Computed values

NiAl (nickel monoaluminide) in Pm-3m, no. 221, under uniaxial compression along [111], all other stress components relaxed; DFT-r2SCAN (remark: past the first instability in r2SCAN); d(Ni–Al) of the most stretched bond at compressive strain ε_c = 12%: 2.501 Å; d(Ni–Al) of the most stretched bond at compressive strain ε_c = 14%: 2.505 Å; d(Ni–Al) of the most stretched bond at compressive strain ε_c = 16%: 2.510 Å; d(Ni–Al) of the most stretched bond at compressive strain ε_c = 18%: 2.517 Å; d(Ni–Al) of the most stretched bond at compressive strain ε_c = 20%: 2.525 Å; d(Ni–Al) of the most stretched bond at compressive strain ε_c = 22%: 2.532 Å